DD-PBE0 on HSE06 geometries run on rutile SnO2 (P42/mnm), Mg on Sn's site, charge -1, spin 1/2, about Cs symmetry, nucleus: Sn with 6 O at 2.01 to 2.08 Å, 4.66 Å from the atom with the most spin (remark: the isotropic part lacks core polarization) finished: ¹¹⁹Sn isotropic hyperfine parameter = 17.2 MHz, anisotropic ¹¹⁹Sn hyperfine coupling constant b (A∥ = a + 2b) = 0.34 MHz